According to HSE06 hybrid DFT, Cd<sub>3</sub>ZnTe<sub>4</sub> [Amm2, no. 38] (+3% uniaxial strain along [100]) has a first-shell Te bond distance (max.) of 2.852 Å and a mean lateral strain ε<sub>lat</sub> of -0.940 %.
According to r2SCAN+D3(BJ), Ga<sub>3</sub>TeSe<sub>2</sub> [Cm, no. 8] (-0.5% biaxial strain in the (001) plane) has a first-shell Te bond distance (max.) of 2.654 Å and an ε<sub>⊥</sub> (normal to the (001) plane) of 0.163 %.
According to r2SCAN+rVV10, Sn<sub>2</sub>PbGeSe<sub>2</sub>Te<sub>2</sub> [Pm, no. 6] (+1.6% biaxial strain in the (001) plane) has a first-shell Te bond distance (max.) of 3.671 Å and an ε<sub>⊥</sub> (normal to the (001) plane) of -0.700 %.
At the r2SCAN meta-GGA level, Ag<sub>4</sub>TeS<sub>7</sub> [P1, no. 1] (+1.2% biaxial strain in the (001) plane) shows a first-shell Te bond distance (max.) of 2.398 Å and an ε<sub>⊥</sub> (normal to the (001) plane) of -1.407 %.
According to r2SCAN meta-GGA, BeZn4SeTe4 [Imm2] (+1.5% biaxial strain in the (001) plane) has a first-shell Te bond distance (max.) of 2.663 Å and an ε<sub>⊥</sub> (normal to the (001) plane) of -1.601 %.
At the r2SCAN meta-GGA level, Ca4SeTe3 [Cmmm] shows a first-shell Te bond distance (max.) of 3.210 Å.
At the r2SCAN meta-GGA level, Ga2STe2 [Imm2] (at 2 GPa) shows a first-shell Te bond distance (max.) of 2.645 Å and a ΔV/V of -6.466 %.
According to r2SCAN+D3(BJ), InGaTe<sub>3</sub> [Cmc2<sub>1</sub>, no. 36] (+3% uniaxial strain along [100]) has a first-shell Te bond distance (max.) of 3.059 Å and a mean lateral strain ε<sub>lat</sub> of -1.053 %.
At the r2SCAN meta-GGA level, Ba<sub>4</sub>Pd<sub>4</sub>Te<sub>3</sub>Se [Imm2, no. 44] shows a first-shell Te bond distance (max.) of 2.746 Å.
According to r2SCAN+D3(BJ), vulcanite copper(II) telluride [Pmmn, no. 59] (+4.5% biaxial strain in the (001) plane) has a first-shell Te bond distance (max.) of 2.648 Å and an ε<sub>⊥</sub> (normal to the (001) plane) of -5.401 %.
At the DFT (PBEsol) level, CoTe<sub>5</sub> [P2/m, no. 10] (at 3 GPa) shows a first-shell Te bond distance (max.) of 3.098 Å and a ΔV/V of -5.260 %.
At the HSE06 hybrid DFT level, BeCd<sub>4</sub>Se<sub>3</sub>Te<sub>2</sub> [Imm2, no. 44] (at 3 GPa) shows a first-shell Te bond distance (max.) of 2.758 Å and a ΔV/V of -5.260 %.
According to r2SCAN+D3(BJ), WSeTe [C2/m] (-2% biaxial strain in the (100) plane) has a first-shell Te bond distance (max.) of 2.806 Å and an ε<sub>⊥</sub> (normal to the (100) plane) of 1.846 %.
According to r2SCAN+D3(BJ), SnPtS2Te2 [P2/m] (-3.6% uniaxial strain along [100]) has a first-shell Te bond distance (max.) of 2.849 Å and a mean lateral strain ε<sub>lat</sub> of 0.599 %.
According to r2SCAN+D3(BJ), NbW2S4Te2 [Cm] (at 4.5 GPa) has a first-shell Te bond distance (max.) of 2.700 Å and a ΔV/V of -7.633 %.
At the r2SCAN meta-GGA level, ZnAl<sub>2</sub>SeTe<sub>3</sub> [P1, no. 1] (-0.75% uniaxial strain along [001]) shows a first-shell Te bond distance (max.) of 2.663 Å and a mean lateral strain ε<sub>lat</sub> of 0.193 %.